{"formula": "amorphous indium gallium zinc oxide with an atomic ratio of In:Ga:Zn = 1:3:2", "case": "O atom (neighbours Zn at 1.99 Å (which has 4 O), Zn at 2.03 Å (4 O), Zn at 2.05 Å (4 O), In at 2.11 Å (5 O)), defect-free, quenched sample 5", "xc": "DFT (r2SCAN)", "remark": "not checked against measurements; a learned potential made the glass", "initial-state chemical shift of the O 1s binding energy from its mean in the defect-free film [eV]": -0.09}